DFT results

compound, symmetry, functional, E above hull [meV/atom], density [g/cm^3]
Y2NiTiO6, P21/c, r2SCAN+U, 0.0, 5.62